Simulation summary

compound  symmetry  system  method  density of electronic states g(E) within roughly 0.4 eV on either side of the Fermi level [states/eV per atom]
Nb2VMo5  I4/mmm  Ta substituting for Nb, 12.5% Ta  HSE06 hybrid DFT  0.490